Calculated properties

| Formula | Symmetry | System | Method | Remark | Result | measured |
|---|---|---|---|---|---|---|
| CaPbHfTiO$_{6}$ | Pm, No. 6 | at 6 GPa | DFT (r2SCAN) | doubtful: the cells may differ in a second way, such as a distortion that only some of them made, so their differences needn't come from the stated change | average electron effective mass 1.04 m_e | - |
| InGaAs2 | Cm | +0.8% uniaxial strain along [010] | PW91 | - | calculated band gap E$_{g}$ 0.00 eV | Ga0.5In0.5As (alloy): band gap = 0.8 eV (polycrystal, 100 K, direct, n = 5e16 to 2.5e18 cm-3, photoconductivity) |
| Ge$_{2}$SSe | - | atomically thin sheet, -2% in-plane biaxial strain | WC | doubtful | average electron effective mass 0.16 m_e | - |
| alpha-B | R-3m | -1.6% biaxial strain in the (10-10) plane | DFT-PBEsol | - | hole effective mass (harmonic mean over directions) 0.273 m_e; strain energy E$_{s}$ 6.806 meV/atom; mean in-plane stress (negative in compression) -9.669 GPa | unstrained B (β-rhombohedral, R-3m): hole mass = 1.8 m_e |